Computed values

Task: estimate the MACE-MPA-0 (machine-learned potential) result for calcium magnesium copper antimonide (CaMgCu2Sb2) [P-3m1, #164].
Answer: shear modulus (VRH average) 21.01 GPa, E_VRH 55.85 GPa, single-crystal elastic constant C11 113.8 GPa, single-crystal elastic constant C12 53.17 GPa, single-crystal elastic constant C13 30.37 GPa and single-crystal elastic constant C33 64.20 GPa